{"compound": "free-standing (-111) slab of monoclinic (P21/c) ZrO2 with 6 cation layers", "system": "bare, doped with 1 Ca for Zr and 1 O vacancy per 44 Å² cell, dopants in the middle layers", "method": "r²SCAN+rVV10", "remark": "not checked against measurements", "dopant solution energy per Ca atom, rock-salt CaO consumed and monoclinic ZrO2 released [eV per Ca]": 1.504, "absolute change on doping in the vacuum-level difference between the two faces [eV]": 0.09}
{"compound": "a free-standing (10-10) film of 6 cation layers cut from wurtzite (P63mc) ZnO", "system": "2×1 cell, bare, doped with 1 Ca for Zn per 34 Å² cell, dopants in the second cation layer", "method": "one-shot HSE06 on r²SCAN+rVV10 orbitals and geometries", "remark": "not checked against measurements", "solution energy (taking up rock-salt CaO and giving off wurtzite ZnO) [eV per Ca]": 0.519}
{"compound": "free-standing (001) slab of monoclinic (P21/c) HfO2 with 6 cation layers", "system": "2×1 cell, bare, doped with 1 Ca for Hf and 1 O vacancy per 53 Å² cell, dopants in the second cation layer", "method": "one-shot HSE06 on r²SCAN+rVV10 orbitals and geometries", "remark": "not checked against measurements; includes a lasting rearrangement of the host; includes a move of the O vacancy to the surface", "dopant solution energy per Ca atom, rock-salt CaO consumed and monoclinic HfO2 released [eV per Ca]": 0.795}